First-principles data

| compound | symmetry | case | theory | remark | isotropic component of the tin-119 hyperfine tensor [MHz] | ¹¹⁹Sn dipolar hyperfine coupling T (A∥ = a_iso + 2T) [MHz] |
|---|---|---|---|---|---|---|
| rutile stannic oxide | P42/mnm | Ca substitutional on Sn (CaSn), charge -1, spin 1/2, about Cs symmetry, nucleus: Sn with 6 O at 2.06 to 2.08 Å, 3.58 Å from the atom with the most spin | r2SCAN on HSE06 geometries | the isotropic part lacks core polarization | 21.4 | -0.42 |